First-principles data

- Hf2ZrAl3 (Cmmm): rev-vdW-DF2 calculated energy band gap 0.00 eV